DFT results

Compound	System	Functional	Remark	Result
reaction Rh(C2H4)2(Cp)* → Rh(C2H4)2* + (Cp)* on Rh(100)	-	optB88-vdW//rev-vdW-DF2	the same calculation in rev-vdW-DF2 missed its lab check; the barrier may be too low, as DFT didn't follow the whole path	E_a,app (from the gas-phase reactant) -3.13 eV
step Ru(chd)(CO)3* → Ru(cyclo[CH2CHCHCHCHCH])(CO)3* + H* on an Ru(10-15) slab carrying 5.9 preadsorbed CO per nm²	1.69 nm² cell, chd: 1,3-cyclohexadiene	optB88-vdW//rev-vdW-DF2	the same calculation in rev-vdW-DF2 missed its lab check on clean surfaces' barriers; the barrier may be far too high, as the path may not begin at the reactant's lowest pose; any barrier to entering the layer is left out	E_a,app (from the gas-phase reactant) -2.10 eV
reaction Mo(C6H6)2* → Mo(cyclo[CCHCHCHCHCH])(C6H6)* + H* on Si-terminated tetragonal MoSi2(112) precovered with 4.8 H per nm²	1.65 nm² cell	optB88-vdW//rev-vdW-DF2	the same calculation in rev-vdW-DF2 missed its lab check on clean surfaces' barriers; the surface itself rearranges; any barrier to entering the layer is left out	E_a,app (from the gas-phase reactant) 0.04 eV
surface reaction HCOOH_ads → CHOH_ads + O_ads on Mo(110) with 10.7 × 10¹⁴ cm⁻² of preadsorbed CO	1.12 nm² cell	RPBE//rev-vdW-DF2	any barrier to entering the layer is left out	E_a,app (from the gas-phase reactant) 2.00 eV
reaction SiH3Cl* → SiH2Cl* + H* on Si-terminated MnP-type RhSi(011) (axes b < a < c) precovered with 4.4 PF3 per nm²	1.58 nm² cell	r2SCAN+rVV10//rev-vdW-DF2	the same calculation in rev-vdW-DF2 missed its lab check on clean surfaces' barriers; any barrier to entering the layer is left out; the top lies below the separated reactants or products	E_a,app (from the gas-phase reactant) -0.37 eV
dissociation of Al(CH3CH(CH2)CH3)2(Cp)* into Al(CH3CH(CH2)CH3)(Cp)* and CH3CH(CH2)CH3* on Al/Ru-terminated RuAl(110)	-	rev-vdW-DF2	this method missed its lab check; the barrier may be too low, as DFT didn't follow the whole path	E_a,app (from the gas-phase reactant) -2.83 eV
TaF5* dissociation to TaF4* + F* over Si-precovered, Si-terminated TaSi2(10-12) (15.7 adatoms/nm²)	1.53 nm² cell	optB88-vdW//rev-vdW-DF2	the same calculation in rev-vdW-DF2 missed its lab check on clean surfaces' barriers; the layer has a lower arrangement that the search missed; the surface itself rearranges; the layer is metastable; the top lies below the separated reactants or products	E_a,app (from the gas-phase reactant) -1.11 eV; coverage-induced shift of the transition-state energy from its clean-surface value, both relative to the gas phase -0.71 eV
SiH3–Cl bond-breaking step SiH3Cl* → SiH3* + Cl* on Si-terminated NiSi2(111) with 1.7 PF3 nm⁻² preadsorbed	1.15 nm² cell	optB88-vdW//rev-vdW-DF2	the same calculation in rev-vdW-DF2 missed its lab check on clean surfaces' barriers; any barrier to entering the layer is left out; only an estimate, as no saddle converged	E_a,app (from the gas-phase reactant) 0.09 eV
bond cleavage in HCOOH* to yield HCOO* and H* on Ir(211) with an acetylacetonate adlayer of 1.6 ligands nm⁻²	1.82 nm² cell, acac: acetylacetonate	optB88-vdW//rev-vdW-DF2	the same calculation in rev-vdW-DF2 missed its lab check on clean surfaces' barriers; the layer has a lower arrangement that the search missed; counts from the reactant's rearranged layer; the top may be too high, as its layer is in a higher form than the reactant's; the search may have missed a lower arrangement of the layer; any barrier to entering the layer is left out	E_a,app (from the gas-phase reactant) -0.74 eV
MoO2Br2(ads) → MoO2Br(ads) + Br(ads) on Mo3Si(110) (Si termination, H precoverage 14.8 nm⁻²)	1.35 nm² cell	RPBE//rev-vdW-DF2	the barrier may be too high, as the path starts above the reactants' lowest state; the layer rearranges into a higher form than its reference, and a lower one may exist	E_a,app (from the gas-phase reactant) 0.17 eV; coverage-induced shift of the transition-state energy from its clean-surface value, both relative to the gas phase 1.23 eV
reaction Ti(N(CH3)2)2Cl2* → Ti(N(CH3)2)Cl2* + N(CH3)2* on Si-terminated C49-TiSi2(021) (axes a < c < b)	-	RPBE//rev-vdW-DF2	-	E_a,app (from the gas-phase reactant) 0.73 eV
fragmentation of surface-bound Co(CH2CHCH2)(CO)3 into Co(CO)3 and CH2CHCH2 adsorbates on Si-terminated CoSi2(111) after preadsorption of 6.1 × 10¹⁴ Co atoms/cm²	1.49 nm² cell	rev-vdW-DF2	this method missed its lab check on clean surfaces' barriers; the barrier may be far too high, as the path may not begin at the reactant's lowest pose; a lower path, on which other bonds change too, may exist; only an estimate, as no saddle converged	E_a,app (from the gas-phase reactant) -1.78 eV
the reaction Si3H8* → SiH3SiHSiH3* + H* on Si-terminated tetragonal WSi2(112) precovered with 8.0 Cl per nm²	1.24 nm² cell	RPBE//rev-vdW-DF2	the layer has a lower arrangement that the search missed; the surface itself rearranges; counts from the reactant's rearranged layer; the top may be too high, as its layer is in a higher form than the reactant's; may include a further rebuilding of the surface	E_a,app (from the gas-phase reactant) 2.66 eV; coverage-induced shift of the transition-state energy from its clean-surface value, both relative to the gas phase 1.96 eV
reaction ScCp2Cl* → ScCp2* + Cl* on Al/Sc-terminated Al3Sc(111) precovered with 10.3 H per nm²	2.03 nm² cell	rev-vdW-DF2	this method missed its lab check on clean surfaces' barriers; any barrier to entering the layer is left out	E_a,app (from the gas-phase reactant) -0.58 eV
decomposition of Al(CH3)2Cl* to Al(CH3)Cl* + CH3* on PF3-covered Al/Ni-terminated NiAl(110) at 3.2 PF3/nm²	0.94 nm² cell	r2SCAN+rVV10//rev-vdW-DF2	the same calculation in rev-vdW-DF2 missed its lab check on clean surfaces' barriers	E_a,app (from the gas-phase reactant) -0.81 eV; coverage-induced shift of the transition-state energy from its clean-surface value, both relative to the gas phase 0.21 eV